{"formula": "Mo₂Pb₃Sb", "sg": "Fmm2, orthorhombic", "xc": "r²SCAN", "V/N [Å3/atom]": 22.2}
{"formula": "BaSrMgTe₃", "sg": "Cmcm, orthorhombic", "xc": "r2SCAN+D3(BJ)-ATM", "remark": "doubtful: it includes the strain energy of another functional's geometry", "formation enthalpy [eV/atom]": -1.70}